Calculated properties

Crystal; Symmetry; System; Theory; Ionisation energy [eV]; experiment
Ca1 O3 Zr1; -; (010)-cut slab, thickness: approx. 10 Å, indexing: ordered cell; HISS; 4.38; -
C2 F6 O6 S2 Zn1; R-3; 2D sheet, layer count 1; HSE06+D3; 9.16; -
cubic BaF2; Fm-3m; (110) surface, 10.9 Å film; r²SCAN+rVV10; 6.69; -
Ga2Te5; I4/m; (101) surface, 10.3 Å film; r²SCAN; 5.46; -
Ba1 Cd1 S2(001); Pnma; t_film = 20.7 Å; HSE; 6.45; -
C3 Ca3 Se1(11-20); P-6m2; t_film = 6.1 Å; HSE; 3.50; -
F3 Ga1; -; (10-10)-cut slab, ~7 Å thick, outermost F replaced by H; DFT-LDA; 8.21; -
CdS; R3m; (11-20) surface, 4.1 Å film; N12-SX; 6.58; CdS (P63mc): ionisation energy = 7.21 eV
Se1 Sn1 Te1(110); C2/m; t_film = 3.8 Å; GGA-PBEsol; 5.76; -
In2PSb; -; (110) film, about 9 Å thick, with N for the outermost P; GGA-PBEsol; 4.73; -
Ge1 Hg1 Se1(110); Pmn21; t_film = 6.6 Å; DFT-LDA; 4.78; -
Mg6 S1 Se5(010); C2/m; t_film = 5.7 Å; HSEsol; 5.10; -
ordered AlP0.5Sb0.5(010); Pmc21; t_film = 14.2 Å; HSE; 5.02; -
AgIn2Te3I; Cm; (010) surface, 11.1 Å film; r²SCAN; 5.18; -
Al1 In1 O3; -; (100)-cut slab, thickness: approx. 10 Å, indexing: ordered cell; HSE; 7.76; -
F6 Pd1 Rb2(111); Fm-3m; t_film = 9.9 Å; BEEF-vdW; 7.27; -
α-UO3; P-3m1; (10-10) surface, 19.5 Å film; HSE; 8.33; -
Ba2 N3 Nb1(001); C2/c; t_film = 6.6 Å; HSE; 3.96; -
Ag1 S1 Se1 Y1(10-11); R-3m; t_film = 11.2 Å; r²SCAN; 5.41; -
ZrTiI4; Cm; sheet, 1 layer; TM; 4.19; -
Rb2NiSb2; -; (100) film, about 7 Å thick (on the ordered crystal's own axes), with P for the outermost Sb; HSE; 2.36; -
Br3 Cd1 Tl1(010); Pnma; t_film = 4.1 Å; HISS; 7.61; -
Bi1 Cs1 Li1 Tl1(11-20); R3m; t_film = 4.9 Å; BEEF-vdW; 3.56; -
Sn2GeSi2; C2/m; (110) surface, 8.2 Å film, hydrogen-capped; DFT-LDA; 4.78; -